compound  symmetry  system  functional  remark  principal HFCC A(⁷³Ge), smallest in magnitude [MHz]  ⁷³Ge principal hyperfine coupling constant of intermediate magnitude [MHz]  largest-magnitude principal value of the ⁷³Ge hyperfine tensor [MHz]
α-quartz SiO2  -  O_i-Ge_Si associate, charge +2, spin 1, about C1 symmetry, nucleus: Ge with 4 O at 1.69 to 1.91 Å, part of the defect, 3.3 Å from the atom with the most spin  HSE06  the isotropic part lacks core polarization  0.10  0.30  0.32
argutite (GeO2)  -  V_Ge, charge -3, spin 1/2, about C1 symmetry, nucleus: Ge with 6 O at 1.74 to 1.97 Å, 1.91 Å from the atom with the most spin  HSE06  the isotropic part lacks core polarization  9.81  10.1  11.0
diamond-cubic Ge  -  V_Ge-B_Ge associate, at the measured lattice, charge 0, spin 1/2, about Cs symmetry, nucleus: Ge with 4 Ge at 2.45 to 2.47 Å, 2.47 Å from the atom with the most spin, mean of 2 alike  HSE06  sensitive to the k-mesh; the isotropic part lacks core polarization  -4.11  -5.07  -11.3
diamond cubic Si  Fd-3m  V_Si-Ge_Si associate, charge +1, spin 1/2, about Cs symmetry, nucleus: Ge with 3 Si at 2.40 to 2.44 Å, part of the defect, 3.78 Å from the atom with the most spin  HSE06  sensitive to the k-mesh; the isotropic part lacks core polarization  -25.3  -26.1  -33.2